Simulation summary

Crystal	Space group	Functional	Result
KPbLaBr6	P-31c, trigonal	r2SCAN+rVV10	V_zz(La) 1.64 ×10²¹ V/m²; La-site field-gradient asymmetry parameter 0.00; magnitude of e²qQ/h at the La site 8.15 MHz; highest nuclear quadrupole resonance frequency of lanthanum 1.75 MHz; V_zz(Br) -9.62 ×10²¹ V/m²; Br-site field-gradient asymmetry parameter 0.80
SrGdAgTe3	Cmcm, orthorhombic	r2SCAN+rVV10	V_zz(Gd) 3.76 ×10²¹ V/m²; Gd-site field-gradient asymmetry parameter 0.63; magnitude of e²qQ/h at the Gd site 116 MHz; highest nuclear quadrupole resonance frequency of gadolinium 61.5 MHz
NaSr3CoO6	R-3c, rhombohedral	r2SCAN+U	V_zz(O) 12.3 ×10²¹ V/m²; O-site field-gradient asymmetry parameter 0.22; magnitude of e²qQ/h at the O site 7.63 MHz; highest nuclear quadrupole resonance frequency of oxygen 2.27 MHz
CaPd2Au3	P6/mmm, hexagonal	r2SCAN	V_zz(Ca) 3.01 ×10²¹ V/m²; Ca-site field-gradient asymmetry parameter 0.00; magnitude of e²qQ/h at the Ca site 2.97 MHz; highest nuclear quadrupole resonance frequency of calcium 0.637 MHz; V_zz(Pd) -5.34 ×10²¹ V/m²; Pd-site field-gradient asymmetry parameter 0.00
V3MnRu4	Pmmm, orthorhombic	r2SCAN	V_zz(Mn) -1.61 ×10²¹ V/m²; Mn-site field-gradient asymmetry parameter 0.49; magnitude of e²qQ/h at the Mn site 12.8 MHz; highest nuclear quadrupole resonance frequency of manganese 3.69 MHz
YMoRu	Imma, orthorhombic	r2SCAN	V_zz(Ru) -5.14 ×10²¹ V/m²; Ru-site field-gradient asymmetry parameter 0.25; magnitude of e²qQ/h at the Ru site 57.1 MHz; highest nuclear quadrupole resonance frequency of ruthenium 16.9 MHz
BiRhTiO6	P312	r2SCAN	V_zz(Ti) -0.09 ×10²¹ V/m²; Ti-site field-gradient asymmetry parameter 0.00; magnitude of e²qQ/h at the Ti site 0.530 MHz; highest nuclear quadrupole resonance frequency of titanium 0.114 MHz; V_zz(O) 9.56 ×10²¹ V/m²; O-site field-gradient asymmetry parameter 0.89
Y3Ni2In3	P-62m, hexagonal	r2SCAN	V_zz(In) -11.1 ×10²¹ V/m²; In-site field-gradient asymmetry parameter 0.42; magnitude of e²qQ/h at the In site 208 MHz; highest nuclear quadrupole resonance frequency of indium 34.2 MHz
MnRhAu2	P4/mmm, tetragonal	r2SCAN	V_zz(Mn) 1.88 ×10²¹ V/m²; Mn-site field-gradient asymmetry parameter 0.00; magnitude of e²qQ/h at the Mn site 15.0 MHz; highest nuclear quadrupole resonance frequency of manganese 4.51 MHz; V_zz(Rh) -1.60 ×10²¹ V/m²; Rh-site field-gradient asymmetry parameter 0.00
CsKSnF6	P312, trigonal	r2SCAN	V_zz(Cs) -0.70 ×10²¹ V/m²; Cs-site field-gradient asymmetry parameter 0.00; magnitude of e²qQ/h at the Cs site 0.058 MHz; highest nuclear quadrupole resonance frequency of cesium 0.012 MHz; V_zz(K) 2.41 ×10²¹ V/m²; K-site field-gradient asymmetry parameter 0.00
LiPoO2Br	P2_1/m, monoclinic	r2SCAN	V_zz(Br) -6.46 ×10²¹ V/m²; Br-site field-gradient asymmetry parameter 0.78; magnitude of e²qQ/h at the Br site 48.2 MHz; highest nuclear quadrupole resonance frequency of bromine 26.5 MHz
ScNi5In7	Imm2, orthorhombic	r2SCAN	V_zz(Sc) 1.16 ×10²¹ V/m²; Sc-site field-gradient asymmetry parameter 0.15; magnitude of e²qQ/h at the Sc site 6.17 MHz; highest nuclear quadrupole resonance frequency of scandium 1.32 MHz
Ag2Au3Al	Cmmm, orthorhombic	r2SCAN	V_zz(Al) 0.23 ×10²¹ V/m²; Al-site field-gradient asymmetry parameter 0.97; magnitude of e²qQ/h at the Al site 0.816 MHz; highest nuclear quadrupole resonance frequency of aluminum 0.217 MHz
Zr4AlSnN2	P-6m2, hexagonal	r2SCAN	V_zz(Al) -4.95 ×10²¹ V/m²; Al-site field-gradient asymmetry parameter 0.00; magnitude of e²qQ/h at the Al site 17.5 MHz; highest nuclear quadrupole resonance frequency of aluminum 5.26 MHz; V_zz(Sn) -27.9 ×10²¹ V/m²; Sn-site field-gradient asymmetry parameter 0.00
LaZrS3	Cmcm, orthorhombic	r2SCAN	V_zz(La) -4.95 ×10²¹ V/m²; La-site field-gradient asymmetry parameter 0.43; magnitude of e²qQ/h at the La site 24.7 MHz; highest nuclear quadrupole resonance frequency of lanthanum 5.19 MHz; V_zz(Zr) -2.73 ×10²¹ V/m²; Zr-site field-gradient asymmetry parameter 0.38
Rh3PtSn	P-1, triclinic	r2SCAN	V_zz(Sn) 6.80 ×10²¹ V/m²; Sn-site field-gradient asymmetry parameter 0.99
Zr2Cu3Zn9	Cmcm	r2SCAN	V_zz(Zr) -1.00 ×10²¹ V/m²; Zr-site field-gradient asymmetry parameter 0.65; magnitude of e²qQ/h at the Zr site 4.26 MHz; highest nuclear quadrupole resonance frequency of zirconium 1.20 MHz
ScMo	Imma, orthorhombic	r2SCAN	V_zz(Sc) -1.43 ×10²¹ V/m²; Sc-site field-gradient asymmetry parameter 1; magnitude of e²qQ/h at the Sc site 7.63 MHz; highest nuclear quadrupole resonance frequency of scandium 1.46 MHz; V_zz(Mo) 1.71 ×10²¹ V/m²; Mo-site field-gradient asymmetry parameter 0.57
Ba2Pd3Ga	Cmcm, orthorhombic	r2SCAN	V_zz(Ba) -5.64 ×10²¹ V/m²; Ba-site field-gradient asymmetry parameter 0.17; magnitude of e²qQ/h at the Ba site 32.2 MHz; highest nuclear quadrupole resonance frequency of barium 16.2 MHz; V_zz(Ga) 7.22 ×10²¹ V/m²; Ga-site field-gradient asymmetry parameter 0.31
MgZrCoRh	P4mm, tetragonal	r2SCAN	V_zz(Rh) -4.26 ×10²¹ V/m²; Rh-site field-gradient asymmetry parameter 0.00
Ti2RhPdCu2Al2	P-4m2, tetragonal	r2SCAN	V_zz(Ti) -0.70 ×10²¹ V/m²; Ti-site field-gradient asymmetry parameter 0.96; magnitude of e²qQ/h at the Ti site 4.16 MHz; highest nuclear quadrupole resonance frequency of titanium 0.802 MHz; V_zz(Rh) 0.30 ×10²¹ V/m²; Rh-site field-gradient asymmetry parameter 0.00
RhGeO4	Cmmm, orthorhombic	r2SCAN	V_zz(Rh) 9.15 ×10²¹ V/m²; Rh-site field-gradient asymmetry parameter 0.76; V_zz(Ge) 3.04 ×10²¹ V/m²; Ge-site field-gradient asymmetry parameter 0.78; magnitude of e²qQ/h at the Ge site 14.4 MHz; highest nuclear quadrupole resonance frequency of germanium 2.28 MHz
Na4Sc3CrSe8	R-3m	r2SCAN	V_zz(Sc) 0.55 ×10²¹ V/m²; Sc-site field-gradient asymmetry parameter 0.15; magnitude of e²qQ/h at the Sc site 2.91 MHz; highest nuclear quadrupole resonance frequency of scandium 0.621 MHz; V_zz(Cr) -0.48 ×10²¹ V/m²; Cr-site field-gradient asymmetry parameter 0.02
ordered V3Ge0.75Si0.25	Pmmm, orthorhombic	r2SCAN	V_zz(Si) -0.43 ×10²¹ V/m²; Si-site field-gradient asymmetry parameter 0.37